Simulation summary

formula; system; theory; remark; infrared intensity (per cell, field normal to the surface) [km/mol]
amorphous SiO2 with 4.1 OH per nm²; "band of the Si-O stretch of OH bonded to Si (mixed with the motion of the slab's own bonds; the lower in wavenumber of 2 such; 4 modes per cell) at the reacting site before the step O-H* + SiMe3(NMe2) → O-SiMe2(NMe2)* + CH4, 1.5 nm² cell"; PBEsol; "not checked against measurements; one small patch, and a learned potential made the glass"; 230